First-principles data

Calculations on one impact of a neutral 75 eV Ar atom on single layer of MoS₂ (incident along the normal, aimed at a point 0.1 Å from the middle of the widest gap between the top atoms, on a line that passes 1.73 Å from S at the top and 1.87 Å from S at the top, slab at 0 K) with r2SCAN molecular dynamics (remark: not checked against measurements; one trajectory, not a mean) yield a number of substrate bonds left broken of 0.00. With PBEsol molecular dynamics, we obtain for one impact of a neutral 15 eV Ar atom on non-crystalline SiO₂ having 1.4 free OH groups per nm² of surface (incident along the normal, aimed at a point 0.1 Å from the middle of the widest gap between the top atoms, on a line that passes 0.78 Å from O 3.4 Å below the top and 1.48 Å from Si 3.7 Å below the top, slab at 0 K) (remark: not checked against measurements; one trajectory, not a mean; a learned potential made the glass) a number of the slab's bonds left broken (between the atoms that remain, after relaxing) of 0.00 and a number of new bonds in the slab (between the atoms that remain, after relaxing) of 1. Calculations on one impact of a neutral 6.8 eV Xe atom on bare Pt(111) (incident at 30° from the normal, on a line that passes 1.75 Å from Pt at the top and 1.50 Å from Pt at the top, slab at 0 K) with r2SCAN molecular dynamics (remark: not checked against measurements; one trajectory, not a mean) yield a number of substrate bonds left broken of 0.00. With r2SCAN molecular dynamics, we obtain for one impact of a neutral 25 eV F atom on bare Cu(111) (incident along the normal, aimed at a point 0.1 Å from the highest Cu atom, on a line that passes 0.10 Å from Cu at the top and 1.36 Å from Cu 2.1 Å below the top, slab at 0 K) (remark: not checked against measurements; the pseudopotentials make the closest collision's repulsion too low; one trajectory, not a mean) a number of substrate bonds left broken of 0.00. With r2SCAN molecular dynamics, we obtain for one impact of a neutral 5 eV Ar atom on graphite (0001) (60° off normal, 0 K slab, initial line of flight 1.80 and 0.95 Å from two outermost-layer C atoms) (remark: not checked against measurements; one trajectory, not a mean) a number of substrate bonds left broken of 0.00. With r2SCAN molecular dynamics, we obtain for one impact of a neutral 5 eV Cl atom on bare W(110) (incident along the normal, aimed at a point 0.1 Å from the highest W atom, on a line that passes 0.10 Å from W at the top and 1.48 Å from W 2.1 Å below the top, slab at 0 K) (remark: not checked against measurements; one trajectory, not a mean) a number of substrate bonds left broken of 0.00. With r2SCAN molecular dynamics, we obtain for one impact of a neutral 35 eV Ar atom on bare Mo(110) (incident along the normal, on a line that passes 0.87 Å from Mo at the top and 0.84 Å from Mo 2.1 Å below the top, slab at 0 K) (remark: not checked against measurements; one trajectory, not a mean) a number of substrate bonds left broken of 0.00.